Calculated properties

formula & symmetry & case & method & remark & theoretical E_gap [eV] & observed \\
\hline
ilmenite-type zinc metatitanate & - & +1% equibiaxial strain in (0001) & HSEsol & - & 4.74 & unstrained ZnTiO3 (R-3): band gap = 3.1 eV \\
TlSe-type InGaSe2 & I4/mcm & +2.4% biaxial strain in the (001) plane & HSEsol+SOC & doubtful: the gap is so narrow that the bands may be crossed or inverted & 0.09 & - \\